Computed values

r2SCAN+U predicts that LiCrGe$_2$O$_6$ (#15) has a mass density of 4.71 g/cm3 and an energy relative to the most stable decomposition products of 30 meV per atom.